Calculated properties

When orthorhombic Al2Cu2NbTa (space group Amm2, orthorhombic) is calculated with r²SCAN, the net magnetization is 0.00 μB/atom.
We ran GGA-PBEsol on monoclinic Hf2NbMo2C4H (space group C2/m, monoclinic) and found that its net magnetization is 0.00 μB/atom.
We ran r²SCAN on YPd5Te (space group P4/mmm) and found that its net magnetization is 0.00 μB/atom.
When CuAu6Al2 (space group Fmmm) is calculated with r²SCAN, the net magnetization is 0.00 μB/atom.
When orthorhombic NiCo2Ge3 (space group P2_12_12_1, orthorhombic) is calculated with r²SCAN (remark: the magnetic order is undecided), the net magnetization is 0.00 μB/atom.
When orthorhombic cobalt(III) oxyfluoride (space group Pmn2_1, orthorhombic) is calculated with r²SCAN+U, the net magnetization is 0.00 μB/atom.
When CsCl-type PbLi is calculated with r²SCAN, the net magnetization is 0.00 μB/atom.
When ScHfSi4 (space group Amm2) is calculated with r²SCAN, the net magnetization is 0.00 μB/atom.
When orthorhombic Ga2SbAsSe2 (space group Pbam, orthorhombic) is calculated with r²SCAN, the net magnetization is 0.00 μB/atom.
When SrZnAsF (space group P4/nmm) is calculated with r²SCAN, the net magnetization is 0.00 μB/atom.
We ran r²SCAN on monoclinic TiSi2N4 (space group P2_1/m, monoclinic) and found that its net magnetization is 0.00 μB/atom.
When hexagonal Pt3Sc2Sm3 (space group P6_3/mcm, hexagonal) is calculated with r²SCAN (remark: 4f moments left out), the net magnetization is 0.00 μB/atom.
When monoclinic BCN (space group Pm, monoclinic) is calculated with r²SCAN+rVV10, the net magnetization is 0.00 μB/atom.
We ran r²SCAN on tetragonal WHfGa2Sr4O12 (space group P4/m, tetragonal) and found that its net magnetization is 0.00 μB/atom.
When orthorhombic Cu6CsO8 (space group Pmmm, orthorhombic) is calculated with r²SCAN (remark: the magnetic order is undecided), the net magnetization is 0.00 μB/atom.
When trigonal Zr5U4C9 (space group P-31m, trigonal) is calculated with r²SCAN (remark: the magnetic order is undecided), the net magnetization is 0.07 μB/atom.
We ran r²SCAN on rhombohedral silicon monophosphide (space group R3m, rhombohedral) and found that its net magnetization is 0.00 μB/atom.
We ran r²SCAN+rVV10 on cubic Sn3Sc2Br12 (space group Ia-3d, cubic) and found that its net magnetization is 0.00 μB/atom.
When monoclinic SnCd12Hg5Se6S12 (space group Cm, monoclinic) is calculated with r²SCAN+rVV10, the net magnetization is 0.00 μB/atom.
We ran r²SCAN on rhombohedral MoZr4C5 (space group R-3m, rhombohedral) and found that its net magnetization is 0.00 μB/atom.
We ran r²SCAN+rVV10 on tetragonal BiTa5Hf2Cs (space group P4/nmm, tetragonal) and found that its net magnetization is 0.00 μB/atom.
We ran GGA-PBEsol on rhombohedral Hf5Y4N10 (space group R-3m, rhombohedral) and found that its net magnetization is 0.00 μB/atom.
We ran r²SCAN on rhombohedral Sn3Pt12Ta (space group R-3m, rhombohedral) and found that its net magnetization is 0.00 μB/atom.
We ran r²SCAN on tetragonal ordered Zr3Ge0.5Si0.5 (space group P-4, tetragonal) (remark: the magnetic order is undecided) and found that its net magnetization is 0.06 μB/atom.
We ran r²SCAN on tetragonal W6BaO12 (space group I4/m, tetragonal) and found that its net magnetization is 0.00 μB/atom.
When Cd3Ga2S6 (space group Fdd2) is calculated with r²SCAN, the net magnetization is 0.00 μB/atom.
When La3Ru2Cu (space group Pnma) is calculated with r²SCAN, the net magnetization is 0.00 μB/atom.
When Sr4GeTe2 (space group Pnma) is calculated with r²SCAN+rVV10, the net magnetization is 0.00 μB/atom.
We ran r²SCAN on monoclinic ReNb35N18 (space group Cm, monoclinic) and found that its net magnetization is 0.00 μB/atom.
When orthorhombic MnMo2C2 (space group Cmcm, orthorhombic) is calculated with r²SCAN, the net magnetization is 0.00 μB/atom.
When monoclinic V6CsSb6 (space group C2/m, monoclinic) is calculated with r²SCAN+rVV10, the net magnetization is 0.00 μB/atom.
We ran r²SCAN+rVV10 on orthorhombic CuY2CsSe4 (space group Cmcm, orthorhombic) and found that its net magnetization is 0.00 μB/atom.